Computed values

PBE gives In2AlN3 (I-4m2) a theoretical smallest direct gap of 0.412 eV.